Calculated properties

GGA-PBEsol run on AgAu (0 0 1) [Imma], 10.1-Å-thick slab finished: calculated band gap = 0.0 eV
r²SCAN+SOC run on Zn5Pd2Mg [C2/m] (remark: doubtful) finished: density of states within about 0.4 eV of the Fermi energy = 0.270 states/eV per atom
r²SCAN+rVV10 run on V2Ti2O7 [P-1], (010) surface, 10.0 Å film finished: highest spin moment of any atom = 1.582 μB
r²SCAN+D3(BJ) run on Sb2AsS2 [C2/m], Sn_As center, 1 out of 6 finished: ΔE_sub = 0.8 eV